Crystal & Space group & Method & Reflectance trough wavelength [nm] & Reflectance at the local minimum of the reflection spectrum [%] \\
\hline
AuPdCa₂N & P4/mmm & r2SCAN & 450 & 40 \\
InCu₂Mg & P6₃/mmc & r2SCAN & 460 & 52 \\
YMg2S3 & P-3m1 & r2SCAN & 540 & 9 \\
PtBa₂Si₃ & Fmmm & r2SCAN & 550 & 28 \\